We ran LDA on an ultrathin sheet of Ga3TeSeS and found that its IP is 5.7 eV. When the (11-20) surface of AlN (aluminum nitride) (7.8 Å thick) is calculated with MEAM (force field), the specific surface energy is 1.8 J m-2. We ran PBEsol on the (1 1 0) surface of NaCl-type indium phosphide (7.8 Å thick) and found that its E_vac − E_F is 4.9 eV. As measured, InP (F-43m) has a work function of 4.45 eV (single crystal, (110) face, n-type surface). When neutral Ge on the Si site (Ge_Si) (site 5 of 7) in Ge2Si7C (#8) (simulation box of 30 atoms) is calculated with PBEsol, the density of electronic states g(E) within roughly 0.4 eV on either side of the Fermi level is 0.075 states/eV per atom. We ran LAK on Ir3In (#221) and found that its density of electronic states g(E) within roughly 0.4 eV on either side of the Fermi level is 0.899 states/eV per atom. We ran PW91 on neutral Li on the In site (Li_In) in Li3InGa (#160) (relative to the pure elements, supercell of 35 atoms) (remark: doubtful: it includes the strain energy of another functional's geometry) and found that its defect formation enthalpy ΔH_f is 0.5 eV. When the (1 1 0) surface of InBi (indium bismuthide) (#216) (9.7 Å thick) is calculated with RPBE (remark: doubtful: it includes the strain energy of another functional's geometry), the specific surface energy is 0.2 J m-2. We ran PBE on GdTl3 (#221) (remark: doubtful) and found that its density of electronic states g(E) within roughly 0.2 eV on either side of the Fermi level is 0.788 states/eV per atom and its spin polarization ratio near the Fermi energy is -42.36 %. We ran PBE0@PBE on the (11-20) surface of K4ZnAs2 (#166) (5.7 Å thick) and found that its calculated band gap E_g is 1.7 eV. When ZrSi4GeN8 (#82) is calculated with HSE06@PBE, the calculated width of the largest electronic gap close to E_F is 3.819 eV and the calculated energy gap between occupied and unoccupied states is 3.819 eV. We ran r2SCAN on the (1 0 0) surface of LuRu2Si2 (#139) (6.2 Å thick) and found that its E_vac − E_F is 4.5 eV. When Mg3ZnCd2Te6 (#157) is calculated with PBEsol, the K_0 is 40 GPa.